Computed values

crystal & space group & method & electrons per atom (filled shells, Cu 3d) & band centre from the Fermi level (filled shells, Cu 3d) [eV] & electrons per atom (filled shells, Zn 3d) & band centre from the Fermi level (filled shells, Zn 3d) [eV] \\
\hline
Cu₃Zn₅ & Cmmm & r2SCAN meta-GGA & 9.8 & -3.51 & 10 & -7.94 \\